Computed values

Calculations on the initial uptake of tricarbonyl(trimethylenemethane)ruthenium after the inhibitor (dimethylamino)trimethylsilane (100 Pa; a layer with a one-molecule gap in each cell wherever it stays) on Si0.5Ge0.5(100)-(2×1), with one H on each dimer atom versus amorphous SiO2 with 4.1 OH per nm² (precursor partial pressure 10 Pa) with transition-state theory on HSE06-D3(BJ)//r2SCAN+rVV10 (no better than guessing on published processes) (remark: r2SCAN+rVV10 missed its lab check on sticking probabilities; first steps on ideal surfaces, not a film's selectivity; one patch of a glass that a learned potential made; the reference surface relaxed to a lower form; the slab has a lower form; this approach missed its lab check on selectivity; uptake on H-terminated SiGe is rough; uptake on SiO2 is rough) yield a log10 of the uptake rate on H-terminated SiGe over that on SiO2 (150 °C) of 2.8.